DFT results

crystal  system  theory  remark  Al 2p3/2 chemical shift referenced to the substrate's own Al 2p3/2 line [eV]  Al 2p3/2 initial-state shift vs. the substrate line [eV]  Al 2p3/2 core-level shift from the substrate line (final-state part only) [eV]
hydroxylated α-Al₂O₃(0001) termination with 15.3 μ-OH/nm²  surface Al atom (bonded to 5 O; 1.4 Å below the adsorbate-free surface's top heavy atom) beside intact adsorbed AlMe, adsorbate coverage of 0.73 per nm²  r2SCAN ΔSCF on r2SCAN+rVV10 geometries  its lab check passed, but had no case like this; at best metastable, as a reacted form is lower; a bond of the surface opens  0.42  0.29  0.13